Q: What does r2SCAN+rVV10 give for cubic ThTaN3 [Pm-3m, No. 221]?
A: The compression modulus is 263 GPa.

Task: estimate the DFT (r2SCAN) result for Pt5Cu [C2/m].
Answer: compression modulus 254 GPa